Calculated properties

Ru(0001) (clean surface), surface Ru atom (bonded to 9 Ru, and to Hf and Br of the adsorbate; level with the adsorbate-free surface's top heavy atom; one of 4 alike) beside intact adsorbed HfBr4, adsorption density 0.99 nm⁻² | RPBE ΔSCF on r2SCAN+rVV10 geometries (remark: its lab check passed, but had no case like this) | Ru 3d5/2 binding energy (referenced to the Fermi level, calibrated to one measured line) 279.68 eV | Ru 3d5/2 binding energy shift relative to the substrate peak -0.31 eV
bare RuAl(110), surface Ru atom (bonded to 6 Al and 4 Ru, and to N of the adsorbate; 0.2 Å above the adsorbate-free surface's top heavy atom; one of 2 alike) beside intact adsorbed SiH(NMe2)3, coverage 1.00 per nm² | PBEsol ΔSCF on r2SCAN+rVV10 geometries (remark: its lab check passed, but had no case like this; its calibration, in a metal, may not carry over; at best metastable, as a reacted form is lower) | Ru 3d5/2 binding energy (referenced to the Fermi level, calibrated to one measured line) 278.85 eV